{"formula": "6R-TaSe2", "case": "(0001)-oriented surface, Se-terminated, with Ta, Se and Se beneath and, on the other side, Se-terminated, with Ta beneath", "xc": "r2SCAN+rVV10", "mean surface energy [J/m²]": 0.21, "cleavage energy [meV/Å²]": 26.1, "mean tensile surface stress averaged over directions [N/m]": -0.1}